Ge(100)-(2×1):H with H–Ge–Ge–H dimers, surface Ge atom (bonded to H and 2 Ge, and to F of the adsorbate; level with the adsorbate-free surface's top heavy atom; one of 2 alike) beside reacted ClF3 (split into ClF (on H) and 2 × F (on Ge)), adsorbed at a surface density of 0.78 × 10¹⁴ per cm² by PBEsol ΔSCF on r2SCAN+rVV10 geometries (remark: a 3p hole stands in for the 3d one; other products may be lower) => Ge 3d5/2 core ionization energy (relative to the vacuum level of the surface with no adsorbate, calibrated using one experimental peak) 34.64 eV, germanium 3d5/2 core-electron binding energy shift (ΔCEBE) from the same level in the substrate 0.93 eV
clean Si0.5Ge0.5(100)-p(2×2) with buckled dimers, surface Ge atom (bonded to Si and 2 Ge, and to C of the adsorbate; 0.5 Å below the adsorbate-free surface's top heavy atom) beside intact adsorbed C2H4, adsorbed at a surface density of 0.82 × 10¹⁴ per cm² by r2SCAN ΔSCF on r2SCAN+rVV10 geometries (remark: one random arrangement of the alloy; a 3p hole stands in for the 3d one) => Ge 3d5/2 core ionization energy (relative to the vacuum level of the surface with no adsorbate, calibrated using one experimental peak) 33.89 eV, germanium 3d5/2 core-electron binding energy shift (ΔCEBE) from the same level in the substrate -0.03 eV, Ge 3d5/2 XPS shift due to initial-state effects, measured from the substrate's own peak -0.09 eV, final-state component of the Ge 3d5/2 CLS (referenced to the substrate line) 0.06 eV
α-cristobalite SiO2(101) slab with single (Q3) silanols at a coverage of 4.9 nm⁻², Ge atom (in C6H18Cl2GeSbSi2; bonded to 2 Cl and Sb, and to O of the surface) of the adsorbed product of the step O-GeCl3* + Sb(SiMe3)3 → O-GeCl2(Sb(SiMe3)2)* + SiMe3Cl (earlier: GeCl4 binds at O-H and loses Cl as HCl), adsorbed at a surface density of 0.61 × 10¹⁴ per cm² by r2SCAN ΔSCF on r2SCAN+rVV10 geometries (remark: its lab check passed, but had no case like this; a 3p hole stands in for the 3d one; the product may have lower forms; less sure, as electrons probably drifted into a level that the hole pulls down) => Ge 3d5/2 core ionization energy (relative to the vacuum level of the surface with no adsorbate, calibrated using one experimental peak) 37.37 eV